Computed values

DFT (r2SCAN) gives Ta5SiC6 [P31m, trigonal] a heat of formation of -0.4 eV per atom.